DFT results

1. boron nitride (No. 216), V_N-V_B pair, charge -1, spin 1/2, about Cs symmetry, nucleus: B with 4 N at 1.48 to 1.60 Å, 3.04 Å from the atom with the most spin, mean of 2 alike: HSE (remark: in a test radical the isotropic part was over 25% off the all-electron value) isotropic ¹¹B hyperfine coupling a -3.53 MHz, axial ¹¹B hyperfine coupling b (A∥ = a + 2b) 0.66 MHz
2. 4H-silicon carbide, B_Si-B_C pair, 4H polytype, charge -1, spin 1/2, on the hexagonal site of Si and the quasi-cubic site of C, about Cs symmetry, nucleus: B with 3 Si at 1.93 to 1.94 Å and 1 B at 2.05 Å, part of the defect and with the most spin: PBEsol on HSE06 geometries isotropic ¹¹B hyperfine coupling a 45.1 MHz, axial ¹¹B hyperfine coupling b (A∥ = a + 2b) 21.1 MHz, quadrupole coupling eQVzz/h of ¹¹B 2.14 MHz, net spin on the atom (in its Voronoi cell) 0.318 electrons